DFT results

DFT (r2SCAN) gives BaPt2Pb in P63/mmc a formation energy of -0.57 eV/atom.